{"compound": "R8 Ge", "space_group": "R-3", "system": "(10-10) surface, 6.4 Å film, hydrogen-capped", "method": "RPBE", "remark": "doubtful: it includes the strain energy of another functional's geometry", "surface energy γ relative to the bulk crystal and gas-phase H2 [J m-2]": 0.239}
{"compound": "tin silicide SnSi2", "space_group": "Imm2, #44", "system": "(010) surface plane, slab thickness 6.2 Å, H-passivated", "method": "DFT (PBEsol)", "remark": "doubtful: it includes the strain energy of another functional's geometry", "surface energy γ relative to the bulk crystal and gas-phase H2 [J m-2]": 0.320}